Within optB88-vdW//r2SCAN+rVV10, (1-ethyl-1,4-cyclohexadiene)(ethylbenzene)ruthenium adsorbed on amorphous Al2O3 with 7.2 F per nm² (1.11 nm² cell) (remark: not checked against measurements; one patch of a glass that a learned potential made; the slab has a lower form) is found to have an E<sub>ads</sub> of the molecule (negative = bound) of -1.65 eV.

Within optB88-vdW//r2SCAN+rVV10, bis(ethylcyclopentadienyl)ruthenium adsorbed on a full inhibitor layer of (dimethylamino)dimethyl(octyl)silane (bound by SiMe2(nOct)(NMe2) → SiC12H28N* + ½ H2; 1.1 per nm²) on pristine TiN(100) (1.78 nm² cell) (remark: not checked against measurements; its electronic state is in doubt) is found to have an E<sub>ads</sub> of the molecule (negative = bound) of -0.82 eV.

Tetrakis(dimethylamido)hafnium adsorbed on a full inhibitor layer of phenol (bound by phenol → C6H5O* + H*; 1.7 per nm²) on a-Si<sub>3</sub>N<sub>4</sub> with an areal density of 4.3 per nm² for NH<sub>2</sub> and 4.3 per nm² for NH (1.16 nm² cell) was studied in ωB97M-V//r2SCAN+rVV10 (remark: not checked against measurements; one patch of a glass that a learned potential made; the slab has a lower form), where its E<sub>ads</sub> of the molecule (negative = bound) equals -1.24 eV.

Within rev-vdW-DF2//r2SCAN+rVV10, tetrakis(dimethylamido)hafnium adsorbed on a full inhibitor layer of CF3C2H4SH (bound by CF3C2H4SH → C3H4SF3* + ½ H2; 6.1 per nm²), less one molecule per cell, on clean tungsten (110) surface (1.48 nm² cell) (remark: not checked against measurements; the reference layer relaxed to a lower form) is found to have an E<sub>ads</sub> of the molecule (negative = bound) of -0.49 eV.

H2O adsorbed on a full inhibitor layer of 1-octanethiol (bound by OctSH + OH* → C8H17S* + H2O; 4.2 per nm²) on amorphous HfO<sub>2</sub> surface with an OH density of 6.7 nm⁻² (1.19 nm² cell) was studied in optB88-vdW//r2SCAN+rVV10 (remark: r2SCAN+rVV10 missed its lab check on layers' densities and losses; one patch of a glass that a learned potential made), where its E<sub>ads</sub> of the molecule (negative = bound) equals -1.06 eV.

Tetrakis(dimethylamido)hafnium adsorbed on a full inhibitor layer of octylphosphonic acid (bound by OctPO3H2 + OH* → PC8H18O3* + H2O; 4.1 per nm²) on amorphous SiO<sub>2</sub> surface with an OH density of 4.1 nm⁻² (1.45 nm² cell) was studied in HSE06-D3(BJ)//r2SCAN+rVV10 (remark: not checked against measurements; one patch of a glass that a learned potential made; the slab has a lower form), where its E<sub>ads</sub> of the molecule (negative = bound) equals -0.73 eV.

Tetrakis(dimethylamido)hafnium adsorbed on a full inhibitor layer of ethanol (bound by EtOH → C2H5O* + H*; 5.1 per nm²) on bare TiSi<sub>2</sub>(001) in the C54 phase (1.57 nm² cell) was studied in r2SCAN+rVV10 (remark: not checked against measurements; the slab has a lower form), where its E<sub>ads</sub> of the molecule (negative = bound) equals -0.62 eV.

Bis(ethylcyclopentadienyl)ruthenium adsorbed on a full inhibitor layer of aniline (bound by aniline → aniline*; 1.3 per nm²), less one molecule per cell, on bare Ir(111) (1.59 nm² cell) was studied in optB88-vdW//r2SCAN+rVV10 (remark: not checked against measurements), where its E<sub>ads</sub> of the molecule (negative = bound) equals -1.31 eV.

Within RPBE//r2SCAN+rVV10, bis(ethylcyclopentadienyl)ruthenium adsorbed on clean copper (110) surface (1.08 nm² cell) (remark: not checked against measurements; crowded by its periodic images) is found to have an E<sub>ads</sub> of the molecule (negative = bound) of 0.54 eV.

Within optB88-vdW//r2SCAN+rVV10, H2 adsorbed on a full inhibitor layer of methanethiol (bound by MeSH → CH3S* + ½ H2; 6.3 per nm²) on clean ruthenium (0001) surface (1.57 nm² cell) (remark: r2SCAN+rVV10 missed its lab check on layers' densities and losses) is found to have an E<sub>ads</sub> of the molecule (negative = bound) of 0.00 eV.

Within rev-vdW-DF2//r2SCAN+rVV10, MoOCl4 adsorbed on hydroxylated rutile SnO<sub>2</sub>(110) (4.7 terminal and 4.7 bridging OH per nm²) (1.29 nm² cell) (remark: not checked against measurements; a lower, reacted state exists; includes a surface proton's move; sensitive to the slab's thickness) is found to have an E<sub>ads</sub> of the molecule (negative = bound) of -0.91 eV.

(2,4-dimethylpentadienyl)(ethylcyclopentadienyl)ruthenium adsorbed on pristine cubic TaN(100), distorted (1.54 nm² cell) was studied in rev-vdW-DF2//r2SCAN+rVV10 (remark: not checked against measurements; crowded by its periodic images; its electronic state is in doubt; the adsorbed molecule has a nearly broken bond; the ideal slab's distortion is peculiar to this cell), where its E<sub>ads</sub> of the molecule (negative = bound) equals -2.86 eV.

Within optB88-vdW//r2SCAN+rVV10, Mo(CO)6 adsorbed on a full inhibitor layer of benzenethiol (bound by PhSH → C6H5S* + ½ H2; 2.0 per nm²), less one molecule per cell, on bare Mo(110) (1.54 nm² cell) (remark: not checked against measurements; the adsorbed molecule has taken so much charge that it has all but reacted) is found to have an E<sub>ads</sub> of the molecule (negative = bound) of -4.52 eV.

Within r2SCAN+rVV10, tricarbonyl(trimethylenemethane)ruthenium adsorbed on a full inhibitor layer of ethanol (bound by EtOH + OH* → C2H5O* + H2O; 5.7 per nm²), less one molecule per cell, on wurtzite CoO(0001) with 5.7 bridging OH per nm² (a model of cobalt's native oxide) (1.40 nm² cell) (remark: not checked against measurements) is found to have an E<sub>ads</sub> of the molecule (negative = bound) of -0.42 eV.

Within optB88-vdW//r2SCAN+rVV10, tricarbonyl(trimethylenemethane)ruthenium adsorbed on a full inhibitor layer of pyridine (bound by pyridine → C5H4N* + ½ H2; 4.2 per nm²), less one molecule per cell, on clean platinum (111) surface (1.67 nm² cell) (remark: not checked against measurements; it binds more strongly between the inhibitors) is found to have an E<sub>ads</sub> of the molecule (negative = bound) of -0.72 eV.

Within optB88-vdW//r2SCAN+rVV10, HfCl4 adsorbed on a full inhibitor layer of butanethiol (bound by BuSH + OH* → C4H9S* + H2O; 5.5 per nm²), less one molecule per cell, on ZnO(0001) (wurtzite, hydroxylated, bridging OH 5.6/nm²) (1.44 nm² cell) (remark: not checked against measurements; includes a rearrangement of the surface; the polar slab has an unscreened field) is found to have an E<sub>ads</sub> of the molecule (negative = bound) of -0.64 eV.